DFT results

| Compound | System | Functional | Remark | q_Bader(attacked Ta) [e] | Bader effective charge of the departing N atom [e] | Bader charge of the molecule-derived attacking H [e] | AIM charge on the hydrogen atom being transferred [e] |
|---|---|---|---|---|---|---|---|
| amorphous Ta3N5 | reaction Ta-N + H2 → Ta-H + H-N of one molecule with one Ta-N bond, at one 2.01 Å bond picked as typical, with the attacked Ta bonded to 6 N, and the leaving N to 4 Ta at angles of 87°, 94° and 152° to the bond, at the transition state | r²SCAN+rVV10 | a learned potential made the glass; the attacked bond doesn't fully break | 2.49 | -1.45 | -0.36 | 0.22 |